{"compound": "S on Si's site with added H near the interface of HfO2/SiO2 on Si0.75Ge0.25(001) strained to Si", "system": "2.5 Å into the Si0.75Ge0.25 from interface 1, the upper (001) face of Si0.75Ge0.25 against SiO2", "method": "HSE06", "remark": "one site in one model; this method missed its lab check", "E_t − E_v (+1/0), Si0.75Ge0.25 [eV]": 0.72}
{"compound": "a Si vacancy with added 2 H near the interface of SiO2 on Si0.75Ge0.25(001) strained to Si", "system": "0.9 Å into the Si0.75Ge0.25 from interface 1", "method": "TASK", "remark": "one site in one model; one charge is only metastable; includes a wider rearrangement of the stack; the same calculation in HSE06 missed its lab check", "E_t − E_v (+1/0), Si0.75Ge0.25 [eV]": -1.77}
{"compound": "N on Si's site near the interface of pseudomorphic Si0.75Ge0.25 on Si(001)", "system": "site with 4 bonded Si neighbours, 0.3 Å into Si from interface 1", "method": "r2SCAN", "remark": "one site in one model; one charge is only metastable; the same calculation in HSE06 missed its lab check", "E_t − E_v (+1/0), Si0.75Ge0.25 [eV]": -0.14}